Crystal; Space group; Method; Remark; Result
WVSi2C4; P3m1; r²SCAN; -; "mass density 6.276 g/cm^3; mean NN distance 1.912 Å; unit-cell parameter a 3.096 Å; length of lattice vector c 10.81 Å; mean distance d_avg of the 4 nearest atoms from the V site 1.953 Å"
WMoRu2; Pmmm; r²SCAN; -; "mass density 13.65 g/cm^3; mean NN distance 2.733 Å; unit-cell parameter a 2.776 Å; b 3.802 Å; length of lattice vector c 5.555 Å; mean distance d_avg of the 12 nearest atoms from the Ru site 2.747 Å"
Ga2AlNSb2; I-4m2; PBEsol; -; "mass density 5.920 g/cm^3; mean NN distance 2.340 Å; unit-cell parameter a 5.487 Å; length of lattice vector c 7.900 Å; mean distance d_avg of the 6 nearest atoms from the N site 2.574 Å"
Ag2BaSrSb2; P-4m2; r²SCAN; -; "mass density 5.625 g/cm^3; mean NN distance 3.183 Å; unit-cell parameter a 5.224 Å; length of lattice vector c 7.401 Å; mean distance d_avg of the 4 nearest atoms from the Ag site 3.202 Å"
ZnGaSn; Fmmm; r²SCAN; -; "mass density 6.843 g/cm^3; mean NN distance 2.804 Å; unit-cell parameter a 5.120 Å; b 9.459 Å; length of lattice vector c 10.17 Å; mean distance d_avg of the 10 nearest atoms from the Zn site 2.853 Å"
Co4Sb3AsS4; P1; HSE06; -; "mass density 6.993 g/cm^3; mean NN distance 2.332 Å; unit-cell parameter a 5.753 Å; b 5.761 Å; length of lattice vector c 5.761 Å; average distance between As and its 4 nearest neighbours 2.409 Å"
Zr2ZnC; P63/mmc; r²SCAN; -; "mass density 6.314 g/cm^3; mean NN distance 2.476 Å; unit-cell parameter a 3.313 Å; length of lattice vector c 14.38 Å; mean distance d_avg of the 12 nearest atoms from the Zn site 3.159 Å"
Ge3S5Te; P31m; r²SCAN+rVV10; -; "mass density 4.345 g/cm^3; mean NN distance 2.419 Å; unit-cell parameter a 6.056 Å; length of lattice vector c 6.086 Å; mean distance d_avg of the 6 nearest atoms from the Ge site 2.475 Å"
InAl4P5; Imm2; r²SCAN; -; "mass density 2.920 g/cm^3; mean NN distance 2.383 Å; unit-cell parameter a 3.929 Å; b 19.66 Å; length of lattice vector c 5.557 Å; mean distance d_avg of the 4 nearest atoms from the P site 2.409 Å"
Sc5FeS6; P-31m; PBEsol; not the ground state; "mass density 3.908 g/cm^3; mean NN distance 2.540 Å; unit-cell parameter a 6.073 Å; length of lattice vector c 6.291 Å; mean distance d_avg of the 6 nearest atoms from the S site 2.564 Å"
LaBi2O4Br; P4/mmm; r²SCAN; -; "mass density 7.835 g/cm^3; mean NN distance 2.442 Å; unit-cell parameter a 3.974 Å; length of lattice vector c 9.403 Å; mean distance d_avg of the 8 nearest atoms from the La site 2.499 Å"
BeZn3Se4; P-43m; PBEsol; -; "mass density 5.177 g/cm^3; mean NN distance 2.323 Å; unit-cell parameter a 5.508 Å; average distance between Zn and its 4 nearest neighbours 2.430 Å; average distance between Be and its 4 nearest neighbours 2.259 Å"
MgYNS; P4/mmm; r²SCAN; -; "mass density 4.024 g/cm^3; mean NN distance 2.459 Å; unit-cell parameter a 3.478 Å; length of lattice vector c 5.436 Å; mean distance d_avg of the 6 nearest atoms from the Y site 2.545 Å"
Ti4ZrC4; I4/m; r²SCAN; -; "mass density 5.111 g/cm^3; mean NN distance 2.109 Å; unit-cell parameter a 7.066 Å; length of lattice vector c 4.305 Å; mean distance d_avg of the 4 nearest atoms from the Zr site 2.272 Å"
MgBeGe2As4; I-4; r²SCAN; -; "mass density 4.475 g/cm^3; mean NN distance 2.368 Å; unit-cell parameter a 5.635 Å; length of lattice vector c 11.18 Å; mean distance d_avg of the 4 nearest atoms from the As site 2.437 Å"
La4TeSe3S2; Pm; r²SCAN+D3(BJ); -; "mass density 4.972 g/cm^3; mean NN distance 2.941 Å; unit-cell parameter a 7.652 Å; b 4.421 Å; length of lattice vector c 10.03 Å; β angle of the conventional unit cell 104.4 deg"